First-principles data

Within RPBE, the (0001) surface plane of hexagonal Mn6ScGe6 (P6/mmm) is found to have a surface energy of 1.36 J/m2.